First-principles data

PBE0 gives the Sn_Hf–Y_Hf pair in baddeleyite-type hafnium(IV) oxide (remark: the host may rearrange around Y_Hf(+1)) a complex binding energy for Sn_Hf (q = 0) + Y_Hf (q = +1) ⇌ (Sn_Hf–Y_Hf) (q = +1) (isolated defects minus complex) of 0.24 eV. HSE06 gives the V_O–V_O pair in quartz (silicon(IV) oxide) (P3221) (remark: v_O–v_O(+4) may not be converged) a complex binding energy for p-type limit, E_F = E_v (isolated defects minus complex) of 0.59 eV. r²SCAN gives the Li_Al–S_N pair in aluminium nitride (AlN) a complex binding energy for Li_Al (q = +1) + S_N (q = +1) ⇌ (Li_Al–S_N) (q = +2) (isolated defects minus complex) of 1.02 eV, a complex binding energy for Li_Al (q = 0) + S_N (q = +1) ⇌ (Li_Al–S_N) (q = +1) (isolated defects minus complex) of 1.17 eV, a complex binding energy for Li_Al (q = -1) + S_N (q = +1) ⇌ (Li_Al–S_N) (q = 0) (isolated defects minus complex) of 1.45 eV and a complex binding energy for Li_Al (q = -2) + S_N (q = +1) ⇌ (Li_Al–S_N) (q = -1) (isolated defects minus complex) of 1.96 eV. HSE06 predicts that the Ca_Zr–Ti_Zr pair in monoclinic zirconium(IV) oxide (remark: the host may rearrange around Ca_Zr–Ti_Zr(+1); a lower state of Ca_Zr–Ti_Zr(+1) may be missing; the host may rearrange around Ca_Zr(0); the host may rearrange around Ti_Zr(+2)) has a complex binding energy for Fermi level at the host's own trapped hole's level (isolated defects minus complex) of 0.81 eV.